ZrO2 in the tetragonal P42/nmc structure with Gd replacing 12.5% of the cations, charge-balanced by vacancies on 3.12% of the O sites, clamped to the polar phase's (111) plane at 0% biaxial strain, in its own lowest orientation, one quasi-random Zr28Gd4O62 cell
functional: r2SCAN meta-GGA
remark: the same calculation in r2SCAN+rVV10 missed its lab check; a more distorted form of the stress-free polar phase is lower; the tetragonal cell is distorted, and is tetragonal only on average
relative energy with respect to the ferroelectric Pca2_1 film: -41.9 meV per formula unit

antipolar orthorhombic (Pbca) HfO2 doped with 6.25 cat.% Y, charge-compensated by oxygen vacancies on 1.56% of the O sites, clamped to the polar phase's (111) plane at 0% biaxial strain, in its own lowest orientation, one quasi-random Hf30Y2O63 cell
functional: r2SCAN meta-GGA
remark: not checked against measurements
relative energy with respect to the ferroelectric Pca2_1 film: -12.0 meV per formula unit

polar orthorhombic (Pca21) Hf0.5Zr0.5O2 with Ba on 6.25% of the cation sites and compensating vacancies on 3.12% of the O sites, clamped to the polar phase's (001) plane at -2% biaxial strain, in its own lowest orientation, one quasi-random Hf15Zr15Ba2O62 cell
functional: DFT (PBEsol)
remark: not checked against measurements
relative energy with respect to the ferroelectric Pca2_1 film: -21.5 meV per formula unit

tetragonal (P42/nmc) HfO2 with La on 6.25% of the cation sites and compensating vacancies on 1.56% of the O sites, clamped to the polar phase's (111) plane at -2% biaxial strain, in its own lowest orientation, one quasi-random Hf30La2O63 cell
functional: r2SCAN meta-GGA
remark: the same calculation in r2SCAN+rVV10 missed its lab check; the tetragonal cell is distorted, and is tetragonal only on average
relative energy with respect to the ferroelectric Pca2_1 film: 14.8 meV per formula unit

Hf0.5Zr0.5O2 in the tetragonal P42/nmc structure with Lu replacing 6.25% of the cations, charge-balanced by vacancies on 1.56% of the O sites, clamped to the polar phase's (111) plane at +2% biaxial strain, in its own lowest orientation, one quasi-random Hf15Zr15Lu2O63 cell
functional: DFT (PBEsol)
remark: the same calculation in r2SCAN+rVV10 missed its lab check; the tetragonal cell is distorted, and is tetragonal only on average
relative energy with respect to the ferroelectric Pca2_1 film: 8.7 meV per formula unit

HfO2 in the tetragonal P42/nmc phase with 12.5% cerium substitution on the cation sublattice, clamped to the polar phase's (001) plane at -2% biaxial strain, in its own lowest orientation, one quasi-random Hf28Ce4O64 cell
functional: r2SCAN+rVV10
remark: this method missed its lab check; the tetragonal cell is distorted, and is tetragonal only on average
relative energy with respect to the ferroelectric Pca2_1 film: 40.0 meV per formula unit

Ce-substituted Pca2₁ Hf0.5Zr0.5O2, 12.5% of cation sites, clamped to the polar phase's (111) plane at +2% biaxial strain, in its own lowest orientation, one quasi-random Hf14Zr14Ce4O64 cell
functional: r2SCAN meta-GGA
remark: not checked against measurements
relative energy with respect to the ferroelectric Pca2_1 film: 0.0 meV per formula unit

Hf0.5Zr0.5O2 in the tetragonal P42/nmc structure with Gd replacing 12.5% of the cations, charge-balanced by vacancies on 3.12% of the O sites, clamped to the polar phase's (111) plane at +2% biaxial strain, in its own lowest orientation, one quasi-random Hf14Zr14Gd4O62 cell
functional: r2SCAN+rVV10
remark: this method missed its lab check; the polar phase is strongly distorted; the tetragonal cell is distorted, and is tetragonal only on average
relative energy with respect to the ferroelectric Pca2_1 film: -21.0 meV per formula unit

HfO2 in the tetragonal P42/nmc structure with Y replacing 12.5% of the cations, charge-balanced by vacancies on 3.12% of the O sites, clamped to the polar phase's (111) plane at -2% biaxial strain, in its own lowest orientation, one quasi-random Hf28Y4O62 cell
functional: DFT-LDA
remark: the same calculation in r2SCAN+rVV10 missed its lab check; the tetragonal cell is distorted, and is tetragonal only on average
relative energy with respect to the ferroelectric Pca2_1 film: -32.5 meV per formula unit

antipolar orthorhombic (Pbca) ZrO2 with Ba on 6.25% of the cation sites and compensating vacancies on 3.12% of the O sites, clamped to the polar phase's (111) plane at -2% biaxial strain, in its own lowest orientation, one quasi-random Zr30Ba2O62 cell
functional: r2SCAN+rVV10
remark: not checked against measurements
relative energy with respect to the ferroelectric Pca2_1 film: -34.4 meV per formula unit

Hf0.5Zr0.5O2 + 6.25 at.% Y + 6.25 at.% Ta (cation basis), orthorhombic Pbca, antipolar, clamped to the polar phase's (001) plane at 0% biaxial strain, in its own lowest orientation, one quasi-random Hf14Zr14Y2Ta2O64 cell
functional: r2SCAN+rVV10
remark: not checked against measurements
relative energy with respect to the ferroelectric Pca2_1 film: -15.6 meV per formula unit

Hf0.5Zr0.5O2 in the tetragonal P42/nmc structure with Sr replacing 3.12% of the cations, charge-balanced by vacancies on 1.56% of the O sites, clamped to the polar phase's (111) plane at 0% biaxial strain, in its own lowest orientation, one quasi-random Zr16Hf15SrO63 cell
functional: r2SCAN+rVV10
remark: this method missed its lab check
relative energy with respect to the ferroelectric Pca2_1 film: 39.0 meV per formula unit